Calculated properties

Within PBEsol, the (11-20) surface of MgSnCS [R3m] (3.8 Å film) is found to have a surface energy of 0.55 J/m².